Computed values

formula & symmetry & system & theory & remark & result \\
\hline
NaLi2H3 & P-3m1 & (10-10) surface, 10.5 Å film & HSE06@PBE & - & calculated smallest direct gap 3.408 eV \\
hexagonal TiSiC$_{2}$ & P6$_{3}$mc & P$_\text{C}$ defect (next to 1 Si and 3 Ti), 1/16 substitution & PBEsol & doubtful & net spin moment of the cell 0.256 μB; largest spin moment on one atom 0.038 μB \\
rhombohedral GeSe & - & - & LDA & - & mean electron mass 0.46 electron masses \\
rhombohedral AlBAs$_{2}$ & R3m & (11$\bar{2}$0) surface plane, film thickness 16.4 Å & PW91 & - & ionization potential 4.55 eV \\